First-principles data

DD-r2SCANH with spin-orbit coupling gives YSeCl (#59) a theoretical band gap of 3.89 eV.
HSE06 gives Ca3MoO6 (P21/c) a theoretical band gap of 3.90 eV.
r²SCAN gives Nb₃Si₂ (#127) a theoretical band gap of 0.00 eV.
r²SCAN predicts that Suzuki-type Li₆MgBr₈ has a theoretical band gap of 5.57 eV.
HSE06 gives Li₄SrP₂ (#166) a theoretical band gap of 1.64 eV.
GGA-PBE gives PbPt₂Te₃ (#156) a theoretical band gap of 0.00 eV.
r²SCAN predicts that Ruddlesden–Popper Ba₃Sn₂O₇ has a theoretical band gap of 2.62 eV.
HSE06 predicts that GeSbAsSe4 (R3m) has a theoretical band gap of 0.53 eV.
DD-r2SCANH with spin-orbit coupling gives SrMgAsH (#156) a theoretical band gap of 2.77 eV.
r²SCAN predicts that MgAlSi (#62) has a theoretical band gap of 0.00 eV.
HSE06 gives Ba2YPaO6 (Fm-3m) a theoretical band gap of 5.55 eV.
r²SCAN gives ordered Na₀.₅Li₂.₅As (#123) a theoretical band gap of 1.37 eV.